crystal, theory, formation energy [eV/atom], experiment
orthorhombic barium bromide, PBE, -2.25, formation enthalpy = -757.3 kJ/mol (298 K)